Computed values

With transition-state theory on r2SCAN+rVV10, we obtain for the reaction N-H* + HfCl4 → N-HfCl3* + HCl at a full inhibitor layer of 1,2-ethanedithiol (bound by ethanedithiol + NH2* → C2H5S2* + NH3; 3.4 per nm²), less one molecule per cell, on a-Si₃N₄ surface bearing 4.3 NH₂ groups and 4.3 NH groups per nm² (supercell area 1.16 nm², p_gas = 10 Pa) (remark: not checked against measurements; a lower path may exist; an unconfirmed saddle; its edge-sharing tetrahedra may be unusually reactive; one patch of a glass that a learned potential made; the reference layer relaxed to a lower form; the slab has a lower form; with estimated vibrations) a log10 of the prefactor of the reaction from the adsorbed state in s⁻¹ at 250 °C of 11.7 and a lg(k/s⁻¹) for the reaction starting from the adsorbed state, 250 °C of -3.2. Calculations on the reaction [C2H3O2]* + Hf(NEtMe)4 → NEtMe* + [C2H3O2]Hf(NEtMe)3 (Hf(NEtMe)4 = tetrakis(ethylmethylamido)hafnium) at a full inhibitor layer of acetic acid (bound by AcOH + OH* → C2H3O2* + H2O; 3.4 per nm²) on amorphous SiO2 with 4.1 OH per nm² (1.45 nm² cell, gas at 10 Pa) with transition-state theory on r2SCAN+rVV10 (remark: not checked against measurements; an unconfirmed saddle; one patch of a glass that a learned potential made; the slab has a lower form; with estimated vibrations) yield a log10 of the prefactor of the reaction from the adsorbed state in s⁻¹ at 250 °C of 13.1 and a lg(k/s⁻¹) for the reaction starting from the adsorbed state, 250 °C of 5.4. With transition-state theory on r2SCAN+rVV10, we obtain for the reaction [C2H5O]* + Hf(MeCp)2Me(OMe) → Me* + [C2H5O]Hf(MeCp)2(OMe) (Hf(MeCp)2Me(OMe) = methoxo(methyl)bis(methylcyclopentadienyl)hafnium) at a full inhibitor layer of ethanol (bound by EtOH → C2H5O* + ½ H2; 5.7 per nm²) on bare Ru(0001) (1.57 nm² cell, gas at 10 Pa) (remark: not checked against measurements; an unconfirmed saddle; with estimated vibrations) a log10 of the prefactor of the reaction from the adsorbed state in s⁻¹ at 250 °C of 10.5 and a lg(k/s⁻¹) for the reaction starting from the adsorbed state, 250 °C of -5.9. Calculations on the reaction Hf(NEtMe)4 → Hf(NEtMe)3* + NEtMe* (Hf(NEtMe)4 = tetrakis(ethylmethylamido)hafnium) at a full inhibitor layer of butylphosphonic acid (bound by BuPO3H2 → PC4H10O3* + ½ H2; 5.4 per nm²), less one molecule per cell, on bare W(110) surface (supercell area 1.48 nm², p_gas = 10 Pa) with transition-state theory on r2SCAN+rVV10 (remark: not checked against measurements; a surface atom is drawn up, over an unknown barrier; from a constrained structure, not a true saddle; its electronic state is in doubt; the inhibitors move aside, over an unknown barrier; the reference layer relaxed to a lower form; with estimated vibrations) yield a log10 of the prefactor of the reaction from the adsorbed state in s⁻¹ at 250 °C of 9.6 and a lg(k/s⁻¹) for the reaction starting from the adsorbed state, 250 °C of -104.3. With transition-state theory on r2SCAN+rVV10, we obtain for the reaction MoCl5 → MoCl4* + Cl* at a full inhibitor layer of 1-octanethiol (bound by OctSH + OH* → C8H17S* + H2O; 4.5 per nm²) on a-Al₂O₃ with an OH site density of 7.2 sites/nm² (supercell area 1.11 nm², p_gas = 10 Pa) (remark: not checked against measurements; from a constrained structure, not a true saddle; one patch of a glass that a learned potential made; the slab has a lower form; with estimated vibrations) a log10 of the prefactor of the reaction from the adsorbed state in s⁻¹ at 400 °C of 10.3 and a lg(k/s⁻¹) for the reaction starting from the adsorbed state, 400 °C of -11.0.